With DFT (r2SCAN), we obtain for Li₃Ag₂AuGa₆O₁₂ (space group P-31m, trigonal) a heat of formation of -1.79 eV/atom. Calculations on ordered Hf₀.₅Zr₀.₅SiO₄ (space group I-4m2, tetragonal) with DFT (r2SCAN) yield a ρ of 5.78 g/cm^3, a ΔE vs. competing phases of 0 meV/atom and a cohesive energy of 7.11 eV/atom. With DFT (PBEsol), we obtain for BaPd₄Ge₁₂ (space group Im-3, cubic) a ρ of 7.33 g/cm^3, a ΔE vs. competing phases of 56 meV/atom and a D(EF) of 0.47 per eV per atom. Calculations on the (11-20) surface plane of BS (space group R3m, rhombohedral) with r²SCAN+rVV10 yield a γ_surf of 1.41 J/m^2.